{"formula": "pristine C54 TiSi2(001)", "case": "surface Ti atom (bonded to H and 8 Si, and to C of the adsorbate; level with the adsorbate-free surface's top heavy atom; one of 2 alike) beside intact adsorbed GaEt3, adsorbate coverage of 0.64 per nm²", "xc": "RPBE ΔSCF on r2SCAN+rVV10 geometries", "remark": "its lab check passed, but had no case like this; the thin slab distorts; the surface is metastable, as it has a lower form; its calibration, in a metal, may not carry over; at best metastable, as a reacted form is lower", "Fermi-referenced Ti 2p3/2 XPS binding energy calibrated to a single measured peak [eV]": 453.83}
{"formula": "Si(110):H with one Si–H bond per top-layer atom", "case": "reaction PH3 → PH2* + H* (opening one of the surface's Si-Si bonds), A = 1.25 nm² per cell", "xc": "optB88-vdW//r2SCAN+rVV10", "remark": "not checked against measurements", "ΔE_rxn (separated reactants → adsorbed products) [eV]": 0.14}
{"formula": "amorphous In-Ga-Zn oxide (In:Ga:Zn = 4:1:1)", "case": "O atom (bonded to 4 In; to 3 In without the defect; 2.82 Å from the defect) at interstitial H (charge -1; as H on metal; nearest metals Zn at 1.7 Å, In at 2.3 Å, In at 2.4 Å, In at 2.5 Å and In at 3.0 Å)", "xc": "DFT-r2SCAN", "remark": "not checked against measurements; a learned potential made the glass; usually not the lowest form at this charge; includes a lasting rearrangement of the glass; without the cell's charged background, about 0.2 eV higher per unit of positive charge; with the core hole its sign may differ", "initial-state contribution to the O 1s binding energy shift from the average over O atoms in the defect-free film [eV]": -0.09, "initial-state oxygen 1s core-electron binding energy minus that of the same atom without the defect [eV]": 0.53}
{"formula": "single gas-phase pair of neutral Mg and La atoms", "case": "lowest state found, E(AB) − E(A) − E(B)", "xc": "scalar-relativistic CCSD(T)", "remark": "not checked against measurements", "V(r = 0.6 Å) [eV]": 734.0, "V(r = 0.7 Å) [eV]": 444.8, "V(r = 0.8 Å) [eV]": 275.7, "V(r = 0.9 Å) [eV]": 179.4, "V(r = 1 Å) [eV]": 123.4, "V(r = 1.1 Å) [eV]": 88.50}
{"formula": "supported Ir_3 cluster on bare TiC(100)", "case": "lowest-energy geometry found, no chemical reaction with the support", "xc": "r2SCAN+rVV10", "remark": "this method missed its lab check", "Eb/n relative to isolated adatoms (positive = attractive) [eV]": 0.87, "binding energy of one atom to the rest of the adsorbed cluster, relative to an isolated adatom (positive if bound) [eV]": 1.56, "E_form per atom (vs. bulk metal) [eV]": 1.63, "cluster binding energy per atom with respect to atoms in vacuum (> 0 if bound) [eV]": 5.95}
{"formula": "R-type WSe2 homobilayer switching from AbA BcB to AbA CaC stacking by interlayer sliding", "case": "compressive normal stress of 1 GPa across the layers, letters run bottom to top, capital letters denote anions", "xc": "rev-vdW-DF2", "remark": "the same calculation in r2SCAN+rVV10 missed its lab check; sensitive to the choice of valence shells", "domain wall (DW) width (shear type, Frenkel-Kontorova estimate) [nm]": 3.44}
{"formula": "gaseous NbI5", "case": "name: niobium pentaiodide", "xc": "PBE0-D3(BJ)//ωB97X-D3(BJ)", "remark": "not checked against measurements; probably a little low, as the bonds to iodine come out too short", "vertical electron affinity (VEA) [eV]": 3.19, "VDE (anion) [eV]": 3.40}
{"formula": "alpha-quartz SiO2", "sg": "P3221", "case": "interstitial Cu, charge +2, spin 1/2, about C1 symmetry, nucleus: Si with 4 O at 1.57 to 1.69 Å, 2.76 Å from the atom with the most spin, the lower in isotropic coupling's size of 2 such", "xc": "r2SCAN on HSE06 geometries", "site spin magnetisation (Voronoi-cell integration) [electrons]": -0.001}
{"formula": "an isolated pair of neutral Pd and In atoms", "case": "lowest electronic state found, spin-unrestricted", "xc": "scalar-relativistic r2SCAN", "number of unpaired electrons (nα − nβ) at r = 0.35 Å": 5, "number of unpaired electrons (nα − nβ) at r = 0.4 Å": 3, "number of unpaired electrons (nα − nβ) at r = 0.45 Å": 3, "number of unpaired electrons (nα − nβ) at r = 0.5 Å": 7, "number of unpaired electrons (nα − nβ) at r = 0.6 Å": 1, "number of unpaired electrons (nα − nβ) at r = 0.7 Å": 1}
{"formula": "cobalt monoboride", "sg": "Pnma", "case": "structure optimized with r2SCAN, axes chosen so that a > c > b", "xc": "DFT-r2SCAN", "remark": "it has a gap, or nearly one, in some functional, so may be no metal", "ballistic conductance per unit area across the (001) plane [×10¹⁵ S/m²]": 0.0525, "ballistic conductance per unit area across the (100) plane [×10¹⁵ S/m²]": 0.0552, "ballistic conductance per unit area across the (010) plane [×10¹⁵ S/m²]": 0.0544, "ballistic conductance per unit area across the (110) plane [×10¹⁵ S/m²]": 0.0543, "ballistic conductance per unit area across the (101) plane [×10¹⁵ S/m²]": 0.0554, "ballistic conductance per unit area across the (011) plane [×10¹⁵ S/m²]": 0.0564}
{"formula": "B at the coherent interface of Rh(111) with Ru(0001)", "case": "substituting for Rh 1.9 Å from the interface plane, one solute atom per 0.75 nm², matched at 1:1 surface cells, rotated by 0°, Ru strained by -0.6% and -0.6%", "xc": "DFT-r2SCAN", "remark": "not checked against measurements; an idealized interface, with no sites tried inside the Ru; the solute relaxes over 1 Å off that site", "segregation energy relative to an interstitial site in bulk Rh (negative = favorable segregation) [eV]": 1.49}
{"formula": "hydroxylated monoclinic ZrO2(-111), with 4.5 bridging OH per nm²", "case": "reaction O-H* + SiMe3(NMe2) → O-SiMe3* + HNMe2 (SiMe3(NMe2) = (dimethylamino)trimethylsilane), 1.33 nm² cell", "xc": "rev-vdW-DF2//r2SCAN+rVV10", "remark": "not checked against measurements", "ΔE_rxn (separated reactants → adsorbed products) [eV]": -1.27, "energy of the separated products relative to the separated reactants [eV]": -0.88, "by-product desorption energy [eV]": 0.39}
{"formula": "moly disilicide", "sg": "I4/mmm", "case": "slip by 1/2[1-11] on the (110) plane, slip between atomic layers 2.28 Å apart, 2% in-plane biaxial compression", "xc": "DFT-r2SCAN", "remark": "not checked against measurements", "unstable stacking energy, atoms relaxed only perpendicular to the fault plane [mJ/m²]": 2642, "fractional slip displacement at the energy maximum, relaxed only along the plane normal": 0.27, "ideal shear strength (atoms relaxed only normal to the slip plane) [GPa]": 33.52}
{"formula": "TiN(100) (clean surface)", "case": "reaction AlMe3 → C3H8Al* + H* (by C-H scission, with the H going to the surface's N; AlMe3 = trimethylaluminium), cell footprint 1.16 nm², gas pressure set to 10 Pa", "xc": "transition-state theory on r2SCAN+rVV10", "remark": "this method missed its lab check on sticking probabilities; with estimated vibrations", "log10 of the forward prefactor in s⁻¹ at 250 °C, with the adsorbed state as the initial state": 12.8, "log10 of the first-order rate constant for reaction of the adsorbed species, in s⁻¹, at 250 °C": -0.3}
{"formula": "H⁺ release from C3H7NO2 forming C3H6NO2⁻ in aqueous medium", "case": "ligand, in any protonation state: β-alaninate", "xc": "DLPNO-CCSD(T)/CBS//B3LYP-D4 plus ωB97M-V/SMD solvation with no outer waters and a literature proton hydration energy", "remark": "the same calculation in ωB97M-V/SMD missed its lab check; the method's mean absolute error on like measurements is 3.2 log units", "pKa (25 °C)": 12.4}
{"formula": "gas-phase dissociation MgCl(NMe2) → Mg(NMe2) + Cl", "xc": "B2GP-PLYP-D3(BJ)//ωB97X-D3(BJ)", "remark": "not checked against measurements", "bond dissociation energy at 0 K [eV]": 4.75}
{"formula": "silicon dangling bond with two N neighbors and one O neighbor, near the interface between Si(001) and Si4O5N2", "case": "1.9 Å into the amorphous Si4O5N2 from interface 1, total charge 0, reaction: Si-H + NH3 → Si-NH2 + H2", "xc": "RPBE", "remark": "one path at one site in one model; an end point may not be fully relaxed; the path dips below its start; not checked against measurements", "reaction energy, ΔE [eV]": -0.21}
{"formula": "AlI_ads on molybdenum (110)", "xc": "optB88-vdW//rev-vdW-DF2", "remark": "the same calculation in rev-vdW-DF2 missed its lab check on binding energies", "adsorption free energy in the harmonic approximation at 200 °C and 10 Pa [eV]": -1.86, "adsorption free energy in the harmonic approximation at 300 °C and 10 Pa [eV]": -1.61, "adsorption free energy in the harmonic approximation at 400 °C and 10 Pa [eV]": -1.37}
{"formula": "organosilicate glass (SiCOH) with CH2 as a quarter of its bridges (modelled as Si32C16O48H32)", "case": "one Ne atom, at one cell's bottleneck, in a ring of 8 Si, 2 C and 6 O atoms, centred 2.15 Å from the nearest atom of the undisturbed glass, closest contact Ne to H 2.24 Å", "xc": "rev-vdW-DF2 on r2SCAN+rVV10 geometries", "remark": "not checked against measurements; the glass is a bond-switching model", "activation energy of permeability (peak of the lowest-barrier path across the glass, gas-phase reference) [eV]": 0.45, "Ea for diffusion (highest transition state on the easiest route through the glass vs. the most stable site) [eV]": 0.53}
{"formula": "wurtzite gallium mononitride", "sg": "P63mc", "case": "Mo_Ga, orientation-averaged, defect charge +1, spin moment 2 μB, concentration 1·10²⁰ cm⁻³, neglecting scattering by free electrons and holes", "xc": "HSE06 (partly with r2SCAN force constants) + T-matrix and Boltzmann transport", "remark": "the same calculation in r2SCAN missed its lab check on dopants that give free carriers; the defect's scattering is probably a little low; leaves out scattering by the defect's spin or reorientation; from a small supercell, whose images affect the defect strongly", "lattice thermal conductivity at 300 K with a boundary scattering length of 20 nm [W/mK]": 17.7, "lattice thermal conductivity at 300 K with a boundary scattering length of 100 nm [W/mK]": 40.9, "lattice thermal conductivity at 300 K with a boundary scattering length of 1000 nm [W/mK]": 81.2}
{"formula": "the gas-phase dissociative electron attachment e⁻ + SiH2ClBr → SiH2Cl⁻ + Br", "xc": "r2SCAN-D4//ωB97X-D3(BJ)", "remark": "not checked against measurements", "thermochemical threshold at 0 K [eV]": 2.22}
{"formula": "zincite (zinc monoxide)", "case": "N_O, q = -1, defect density 1×10²⁰ cm⁻³, without phonon-carrier scattering, orientational average", "xc": "HSE06 (partly with r2SCAN force constants) + T-matrix and Boltzmann transport", "remark": "the same calculation in r2SCAN missed its lab check on dopants that give free carriers; the defect's scattering is probably a little low", "lattice thermal conductivity at 300 K with a boundary scattering length of 20 nm [W/mK]": 10.5, "lattice thermal conductivity at 300 K with a boundary scattering length of 100 nm [W/mK]": 21.4, "lattice thermal conductivity at 300 K with a boundary scattering length of 1000 nm [W/mK]": 37.0}
{"formula": "asymmetric Σ11 (995)/(-3 -3 13) [1-10] tilt grain boundary in face-centered cubic copper", "xc": "DFT-r2SCAN", "remark": "may depend on the cell's size", "distance from the center of the largest interstitial hole to the nearest nucleus [Å]": 1.99}
{"formula": "GeSi3", "sg": "P-4m2", "case": "O on Ge's site, an ordered alloy", "xc": "DFT-HSE06", "remark": "this method missed its lab check", "maximum stable charge state, q_max [e]": 0.00, "lower limit of the stable charge states [e]": -1}
{"formula": "gaseous MoO2Cl(NEtMe)⁻", "case": "doublet, anion of: chloro(ethylmethylamido)dioxomolybdenum", "xc": "ωB97X-D3(BJ)", "unpaired spin population on chlorine from Hirshfeld analysis": 0.07, "Hirshfeld spin population of the ethylmethylamido group": 0.07}
{"formula": "Ru(0001)-p(2×2)-O (θ = 1/4, hcp sites)", "case": "C atom (bonded to N and 2 C; 2.8 Å above the adsorbate-free surface's top heavy atom) of intact adsorbed benzotriazole, adsorbate coverage of 0.99 per nm²", "xc": "r2SCAN+rVV10", "C–N bond length [Å]": 1.36, "minimum C–C bond length [Å]": 1.39, "longest C–C bond length [Å]": 1.41}
{"formula": "substitutional F at the O site in a-InGaZnO with In:Ga:Zn = 1:2:1", "case": "at an O site originally bonded to Ga at 1.83 Å, Zn at 1.91 Å, Ga at 1.97 Å", "xc": "DFT-r2SCAN", "remark": "a learned potential made the glass; not checked against measurements; one site in one model; may include the glass's own relaxation; the ion has left its site, so it's more like an interstitial near a neutral vacancy", "Ec − ε(+1/-1) [eV]": -0.57}
{"formula": "B3 aluminum monophosphide", "case": "Ru_Al", "xc": "DD-RSH-CAM", "d_min(Ru–P), q = +1 [Å]": 2.27, "off-centre displacement of the Ru atom at charge +1 [Å]": 0.05, "d_min(Ru–P), q = 0 [Å]": 2.29, "off-centre displacement of the Ru atom at charge 0 [Å]": 0.07, "d_min(Ru–P), q = -1 [Å]": 2.30, "off-centre displacement of the Ru atom at charge -1 [Å]": 0.02}
{"formula": "H-covered 4H-SiC(0001)", "case": "neutral Sn atom on Si's site, A = 0.98 nm² per surface cell", "xc": "HSE06-D3(BJ)//r2SCAN+rVV10", "remark": "r2SCAN+rVV10 missed its lab check", "segregation energy from the fifth atomic layer to the top atomic layer (negative if favourable) [eV]": -0.59, "segregation energy, E(atomic layer 3) − E(atomic layer 5) [eV]": -0.14}
{"formula": "cobalt monoaluminide", "sg": "Pm-3m", "case": "freestanding [100]-oriented nanowire, 0.78 nm in diameter,, modeled as a periodic Al6Co6 cell of 12 atoms", "xc": "r2SCAN on rescaled PBEsol geometries", "remark": "this method missed its lab check on elements' work functions", "work function [eV]": 4.32}
{"formula": "Ta(NH3)F4 adsorbed on N-terminated ε-TaN(10-11)", "xc": "rev-vdW-DF2", "net atoms-in-molecules (AIM) charge of the adsorbate [e]": -0.68, "adsorption-induced work function shift Δφ for a surface area of 1.12 nm² per adsorbate [eV]": -1.02, "highest harmonic vibrational frequency of the adsorbate [cm^-1]": 3476}
{"formula": "the gas-phase reaction As(OMe)3 + NH3 → As(NH2)(OMe)2 + MeOH", "xc": "ωB97M-V//PBE0-D3(BJ)", "remark": "not checked against measurements; the barrier from the reactants' complex may be much higher", "single-step enthalpy of the transition state relative to separated reactants at 298 K [kJ mol⁻¹]": 129.0, "ΔG‡ (298 K, 1 bar), one step, relative to separated reactants [kJ mol⁻¹]": 179, "ΔG‡ (500 K, 1 bar), one step, relative to separated reactants [kJ mol⁻¹]": 212, "ΔG‡ (700 K, 1 bar), one step, relative to separated reactants [kJ mol⁻¹]": 243}